amorphous In-Ga-Zn oxide (In:Ga:Zn = 3:1:1), O atom (bonded to 1 In, 1 Ga and 2 Zn; 2.85 Å from the defect) at interstitial H (charge +1; as a hydroxyl; nearest metals In at 2.4 Å, Zn at 2.5 Å, Zn at 2.6 Å, In at 2.6 Å and In at 2.6 Å)
functional: LAK on r²SCAN geometries
remark: such values missed their lab check; a learned potential made the glass; the sign means little, as η is near 1
nuclear quadrupole coupling constant C_Q of ¹⁷O: 1.84 MHz